DFT results

Crystal; Space group; Functional; Result
SrRhGe3; P4/nmm; r2SCAN; "shear modulus of elasticity 22 GPa; modulus of elasticity in tension 61 GPa"
Na4Ag4GaAl7O16; P3m1; HSE06; average volume per atom 10.3 Å³/atom